Simulation summary

HSE06+BSE run on Ga2AlN3 in I-4m2, ε_[110] = -1.6%, uniaxial finished: RI at 589 nm (incl. excitons) = 2.333
G0W0+BSE run on AlBN2 in R3m, +1.5% shear strain between [1-100] and [0001] finished: RI at 589 nm (incl. excitons) = 2.232
HSE06+BSE run on Mg4SiGe3N8 in P1 finished: RI at 589 nm (incl. excitons) = 2.264
HSE06+BSE run on Li3ClI2 in Imm2, -1.5% biaxial strain in the (001) plane finished: RI at 589 nm (incl. excitons) = 1.987
HSE06+BSE run on ordered Sr0.75Ca0.25O in Cmmm finished: RI at 589 nm (incl. excitons) = 1.989
G0W0+BSE run on SrCaNBr in P63mc, on the lattice of SrCaNI (remark: doubtful: the result may have an error that comes from the set-up or the analysis) finished: RI at 589 nm (incl. excitons) = 2.351
HSE06+BSE run on cubic CaSiO3 perovskite in Pm-3m, +2% uniaxial strain along [001], other dimensions held finished: RI at 589 nm (incl. excitons) = 1.972; vs lab value: unstrained CaSiO3 (wollastonite, P-1): refractive index 1.632 (at 589 nm, single listed value)
HSE06+BSE run on ScGaAl2N4 in Cm, ε_[001] = -3%, uniaxial finished: RI at 589 nm (incl. excitons) = 2.426
HSE06+BSE run on rhombohedral LaGaO3 in R-3c, +3.6% biaxial strain in the (0001) plane finished: RI at 589 nm (incl. excitons) = 2.219
HSE06+BSE run on Sr4SiGeO8 in F222, shear strain of +0.75% between the [100] and [001] directions finished: RI at 589 nm (incl. excitons) = 1.804
HSE06+BSE run on SrAl2Se4 in I422, on the lattice of CaAl2Se4 finished: RI at 589 nm (incl. excitons) = 2.653
G0W0+BSE run on Rb2NaLiSe2 in P-4m2 finished: RI at 589 nm (incl. excitons) = 2.078
HSE06+BSE run on CdMg4S4Se in I-4m2, biaxially strained by -4.5% in the (110) plane finished: RI at 589 nm (incl. excitons) = 2.307
HSE06+BSE run on ordered Mg0.5Zn0.5O in Pmmn, biaxially strained by +1.5% in the (100) plane finished: RI at 589 nm (incl. excitons) = 1.986
HSE06+BSE run on MgY2HfO6 in R-3, keeping the MgLa2HfO6 lattice finished: RI at 589 nm (incl. excitons) = 2.090
G0W0+BSE run on BeO in P42/mnm finished: RI at 589 nm (incl. excitons) = 1.719; vs lab value: BeO (bromellite, P63mc): refractive index 1.728 (single crystal, birefringent)